With r²SCAN ΔSCF on r²SCAN+rVV10 geometries, we obtain for a surface Mo atom (bonded to 2 O and 10 Mo, and to O of the adsorbate; 1.1 Å below the adsorbate-free surface's top heavy atom) beside intact adsorbed Hf(OMe)4 on Mo(110)-(2×1) with 0.5 ML of O in threefold hollow sites (surface coverage 0.89 nm⁻²) (remark: its lab check passed, but had no case like this) a core-level Mo 3d5/2 binding energy (from the Fermi level, calibrated to one measured line) of 228.31 eV, a core-level Mo 3d5/2 binding-energy shift (relative to the substrate's own line) of 0.42 eV, an initial-state part of the Mo 3d5/2 shift (relative to the substrate's own line) of 0.45 eV and a final-state (screening) part of the Mo 3d5/2 shift (relative to the substrate's own line) of -0.03 eV.